DFT results

[HSE06-D3(BJ)//r2SCAN+rVV10 with a ωB97M-V cluster correction] Ge(110) with a monolayer of H (one on each outermost Ge atom), etch step (*Ge)(*GeH)2GeH + H2O(g) → (*Ge)(*GeH)GeH(OH) + *GeH2 (H2O breaking the Ge-Ge chain bond), 1.36 nm² cell (remark: not checked against measurements): adsorption energy before reaction (negative if bound) = -0.14 eV, reaction energy (from the separated reactants to the product) = 0.91 eV
[PBEsol] α-cristobalite SiO2(101) with 4.9 single silanols per nm², band of the C-C stretch of CH bonded to two C (mixed with the bend of CH bonded to two C; skeletal bend at Si bonded to C and three O; the 3rd highest in wavenumber of 4 such; one mode per cell) at the reacting site after the step O-H* + SiPh(OMe)3 → O-SiPh(OMe)2* + MeOH, 1.6 nm² cell (remark: the product may have lower forms): mean length of the stretching bonds = 1.403 Å
[r2SCAN+rVV10] CH3 on fluorinated m-HfO2(-111), surface F density 18.3 × 10¹⁴ cm⁻², coverage 0.76 per nm², intact (remark: the surface is metastable, as it has a lower form): deformation energy of the surface = 0.10 eV, deformation energy of the adsorbate = 0.02 eV, interaction energy of the deformed adsorbate and surface = -0.44 eV, nonlocal dispersion term of the adsorption energy = -0.16 eV, zero-point energy change on adsorption = 0.09 eV, highest harmonic wavenumber of the adsorbate = 3294 cm-1
[r2SCAN ΔSCF on r2SCAN+rVV10 geometries] amorphous InGaZnO4 with 6.9 OH per nm², surface Zn atom (bonded to 3 O, and to Cl of the adsorbate; 0.6 Å below the adsorbate-free surface's top heavy atom) beside intact adsorbed ZnCl2, coverage 0.86 per nm² (remark: its lab check passed, but had no case like this; one small patch, and a learned potential made the glass; the surface is metastable, as it has a lower form; a bond of the surface opens): core-level Zn 2p3/2 binding-energy shift (relative to the substrate's own line) = 0.69 eV, initial-state part of the Zn 2p3/2 shift (relative to the substrate's own line) = 0.33 eV, final-state (screening) part of the Zn 2p3/2 shift (relative to the substrate's own line) = 0.36 eV
[r2SCAN+rVV10//rev-vdW-DF2] HCHO(ads) on Mo5Si3(110) with Si termination (remark: the same calculation in rev-vdW-DF2 missed its lab check on binding energies): harmonic free energy of adsorption at 10 Pa (200 °C) = -0.74 eV, harmonic free energy of adsorption at 10 Pa (300 °C) = -0.47 eV, harmonic free energy of adsorption at 10 Pa (400 °C) = -0.20 eV
[r2SCAN+rVV10] bare CuO(111), reaction Cu(acac)* + Hacac(g) → Cu(acac)2* + H* (on O) at a top Cu atom (originally bonded to 3 O), 1.39 nm² cell (remark: not checked against measurements; a state may be metastable; crowded by its periodic images; r2SCAN+rVV10 distorts this crystal's cell): reaction energy of the ligand's uptake = -1.10 eV
[DD-PBE0 on HSE06 geometries] Si, Co_Si center, charge -2, spin 3/2, about Td symmetry, nucleus: Si with 4 Si at 2.35 to 2.36 Å, 5.94 Å from the atom with the most spin, mean of 12 alike (remark: sensitive to the k-mesh; the isotropic part lacks core polarization): isotropic ²⁹Si hyperfine coupling a = -7.07 MHz, axial ²⁹Si hyperfine coupling b (A∥ = a + 2b) = -0.72 MHz
[r2SCAN-D4//ωB97X-D3(BJ)] gas-phase dissociation TaCl4(OEt) → TaCl3(OEt) + Cl (remark: not checked against measurements): bond dissociation energy at 0 K = 4.02 eV
[r2SCAN] cubic AlIr (No. 221), freestanding 1.06-nm-thick (110)-oriented thin film, 5 atomic layers, with 7.9 N atoms/nm² adsorbed in an ordered layer on the top face, 300 K, current along [001] (remark: not checked against measurements; the adsorbed layer is unstable against desorbing as molecules): ballistic conductance per width = 8.75 G₀/nm, ballistic conductance per cross-sectional area = 0.641 ×10¹⁵ S/m², ratio to the bulk's ballistic conductance per area = 1.99, ratio to the bulk's conductivity (at the same constant relaxation time) = 2.04, ratio to the clean film's ballistic conductance (along the same crystal direction) = 0.810
[HSE06 on r2SCAN geometries] amorphous Ga-Zn-O with Ga:Zn = 5:1, O atom (bonded to 3 Ga at 1.86 to 1.91 Å), defect-free, quenched sample 2 (remark: such values missed their lab check; a learned potential made the glass): quadrupole coupling C_Q of ¹⁷O = 5.93 MHz
[r2SCAN] hcp Zr (30-34)[1-210] symmetric tilt grain boundary (remark: not checked against measurements; r2SCAN puts another bulk phase lower; may depend on the cell's size): work of separation = 2.92 J/m²
[RPBE//rev-vdW-DF2] CCHCHCCHC(a) → CHCCHCHC(a) + C(a) on the iridium (111) surface: activation barrier from the adsorbed reactant = 1.31 eV
[r2SCAN] GaAs, Cu_Ga–V_As complex, in its lowest form at each charge: transition level above valence band (+1/-1) = 0.26 eV, pressure coefficient of the transition level's height above the valence band (+1/-1) = -89 meV/GPa, pressure coefficient of the transition level's depth below the conduction band (+1/-1) = 199 meV/GPa
[LAK on r2SCAN geometries] amorphous In-Ga-O with In:Ga = 2:1, O atom (bonded to 2 In and 1 Ga; 2.64 Å from the defect) at interstitial H (charge -1; as H on metal; nearest metals In at 1.9 Å, In at 1.9 Å, Ga at 2.5 Å, Ga at 2.6 Å and In at 3.2 Å) (remark: such values missed their lab check; a learned potential made the glass; usually not the lowest form at this charge; includes a lasting rearrangement of the glass): quadrupole coupling C_Q of ¹⁷O = 4.79 MHz
[HSE06-D3(BJ)//r2SCAN+rVV10] adsorbate-free monoclinic ZrO2(-111), reaction Hf(NMe2)4 → Hf(NMe2)3* + NMe2* (dissociative adsorption), 1.33 nm² cell (remark: not checked against measurements): adsorption energy before reaction (negative if bound) = -3.98 eV, reaction energy (from the separated reactants to the product) = -3.53 eV, reaction energy (from the separated reactants to the product, at the best site found) = -4.36 eV
[r2SCAN+rVV10] 5-layer stack of WSe2 in AbA BaB AcA CaC AcA stacking, sites lettered from the bottom, anions in capitals (remark: not checked against measurements): mean electrostatic potential at layer 2's atoms minus layer 1's (from the bottom) = 6.7 mV, electron transfer upward from layer 1 to layer 2 = -0.11 ×10¹² cm⁻², mean electrostatic potential at layer 3's atoms minus layer 2's (from the bottom) = -47.1 mV, electron transfer upward from layer 2 to layer 3 = 1.44 ×10¹² cm⁻², mean electrostatic potential at layer 4's atoms minus layer 3's (from the bottom) = -1.0 mV, electron transfer upward from layer 3 to layer 4 = -0.02 ×10¹² cm⁻²
[r2SCAN+rVV10] a 4-atom Al cluster on bare α-Al2O3(0001), lowest flat-lying form (remark: the flat form isn't level): shortest Al-Al distance within the cluster = 2.52 Å, shortest distance to a surface O atom = 1.89 Å, net Hirshfeld spin moment on the cluster = 0.5 μB, adhesion energy against the free cluster frozen in this shape (positive if bound) = 6.30 eV
[RPBE//rev-vdW-DF2] surface reaction CH3C(CH2)CH3* + O* ⟶ CH3C(CH2)CH2* + OH* on the Mo(111) slab (remark: not checked against measurements): reaction energy (each species adsorbed separately) = 0.00 eV
[LAK on r2SCAN geometries] amorphous In-Zn oxide (In:Zn = 1:3), In atom (neighbours O at 2.10, 2.13, 2.16, 2.20, 2.21 and 2.30 Å; nearest metal Zn at 2.94 Å; 3.99 Å from the defect) at interstitial H (charge 0; as H on metal; nearest metals Zn at 1.6 Å, Zn at 1.7 Å, Zn at 2.8 Å, In at 2.9 Å and Zn at 3.4 Å) (remark: a learned potential made the glass; the structure isn't a minimum in HSE06; this form is never the stable one in HSE06): net s spin on the atom (in its PAW sphere) = -0.002 electrons, net p spin on the atom (in its PAW sphere) = -0.002 electrons, net d spin on the atom (in its PAW sphere) = 0.000 electrons
[LDA] Ce-substituted Pca2₁ ZrO2, 6.25% of cation sites, (001) film at -1% biaxial strain, one quasi-random Zr30Ce2O64 cell, uniform polarization reversal through the tetragonal structure (remark: not checked against measurements): switching barrier = 27.0 meV per formula unit, energy of the reversed state relative to the start, with the dopants left in place = 2.6 meV per formula unit, spontaneous polarization (half the charge switched along c) = 55.5 μC/cm²
[scalar-relativistic ωB97M-V] an isolated pair of neutral Na and Si atoms, lowest electronic state found, spin-unrestricted (remark: unlike r2SCAN's): net number of unpaired spins (0.8 Å apart) = 1, net number of unpaired spins (0.9 Å apart) = 1, net number of unpaired spins (1 Å apart) = 1, net number of unpaired spins (1.1 Å apart) = 1, net number of unpaired spins (1.2 Å apart) = 1, net number of unpaired spins (1.3 Å apart) = 1
[ωB97X-D3(BJ)] gaseous AlH2Cl⁺, doublet, cation of: chlorodihydridoaluminium: Hirshfeld charge on the Al atom = 0.84 e, least positive Hirshfeld charge on one H atom = -0.03 e, most positive Hirshfeld charge on one H atom = 0.19 e, Hirshfeld charge on the Cl atom = -0.01 e, Hirshfeld spin population on the Al atom = 0.17, lowest Hirshfeld spin population on one H atom = 0.06
[r2SCAN] beta-Ga2O3 (C2/m), interstitial C, in the lowest form on its migration path (remark: not checked against measurements): lowest principal value of the elastic dipole (positive if it expands the crystal) (charge 0) = 9.1 eV, middle principal value of the elastic dipole (positive if it expands the crystal) (charge 0) = 13.2 eV, highest principal value of the elastic dipole (positive if it expands the crystal) (charge 0) = 23.7 eV
[r2SCAN+rVV10] a shorted capacitor of tetragonal (P4mm) PbTiO3 (001) between SrO-ended SrVO3(001) electrodes, 17 cation planes thick, ending in TiO2, cubic perovskite SrVO3 strained to fit the film, abrupt single-domain model, planes counted from the interface that the polarization points away from (remark: not checked against measurements): out-of-plane polar cation-anion offset in cation plane 7 = 0.24 Å, out-of-plane polar cation-anion offset in cation plane 8 = 0.30 Å, out-of-plane polar cation-anion offset in cation plane 9 = 0.24 Å, out-of-plane polar cation-anion offset in cation plane 10 = 0.30 Å, out-of-plane polar cation-anion offset in cation plane 11 = 0.24 Å, out-of-plane polar cation-anion offset in cation plane 12 = 0.30 Å
[r2SCAN] F on O's site in amorphous In-Ga-Zn oxide (In:Ga:Zn = 1:4:1), charge +1, as a fluoride ion, with F bonded to Ga at 1.88 Å, Ga at 1.89 Å (remark: a learned potential made the glass): highest harmonic wavenumber of the defect's atoms, with the host held = 505 cm-1, Bader charge of that F = -0.77 e
[r2SCAN-D4//ωB97X-D3(BJ)] the gas-phase dissociative electron attachment e⁻ + dmbd → CH3C(CH2)C(CH)CH3⁻ + H, parent molecule: 2,3-dimethyl-1,3-butadiene (remark: not checked against measurements): thermochemical threshold energy at 0 K = 3.66 eV
[a collision-limit estimate on ωB97M(2)//PBE0-D3(BJ)] the gas-phase reaction YCl2(SH) → YCl2 + SH (remark: not checked against measurements): log10 of an upper bound on the high-pressure rate constant in s⁻¹ (200 °C) = -25.4, log10 of an upper bound on the high-pressure rate constant in s⁻¹ (300 °C) = -18.0, log10 of an upper bound on the high-pressure rate constant in s⁻¹ (400 °C) = -12.8
[r2SCAN+rVV10] Pt adatom on free-standing DV-graphene with 4 rim C atoms exchanged for O (remark: not checked against measurements): barrier to pass through the sheet from where it lands = 2.39 eV
[PBE0-D3(BJ)//ωB97X-D3(BJ)] the gas-phase dissociative electron attachment e⁻ + SiFCl2 → SiFCl⁻ + Cl (remark: not checked against measurements): thermochemical threshold energy at 0 K = 2.01 eV
[RPBE + Boltzmann transport with electron-phonon scattering] D022 HfGa3 (I4/mmm) (remark: the same calculation in r2SCAN missed its lab check on Hall coefficients for a constant mean free path; the functionals disagree on the Hall coefficient's sign): ordinary weak-field Hall coefficient at 295 K (negative if electron-like) (field along a) = -0.409 ×10⁻¹⁰ m³/C, ordinary weak-field Hall coefficient at 295 K (negative if electron-like) (field along c) = 0.317 ×10⁻¹⁰ m³/C, ordinary weak-field Hall coefficient at 295 K (negative if electron-like) (averaged over directions) = -0.167 ×10⁻¹⁰ m³/C, phonon-limited Hall mobility at 295 K (from the means over directions) = 1.3 cm²/(V s)
[B2GP-PLYP-D3(BJ)//ωB97X-D3(BJ)] gas-phase dissociative electron attachment e⁻ + HfCl2(OMe)2 → HfCl2(OMe)⁻ + OCH3 (remark: not checked against measurements): thermochemical threshold energy at 0 K = 4.40 eV
[r2SCAN] asymmetric 50.1° grain boundary (2 -3 0)/(-2 8 -7) (Σ39) in fluorite CoSi2 (remark: a lower structure may exist): excess volume per area = 0.19 Å, shortest Si-Si distance = 2.31 Å, shortest Si-Co distance = 2.14 Å, shortest Co-Co distance = 2.53 Å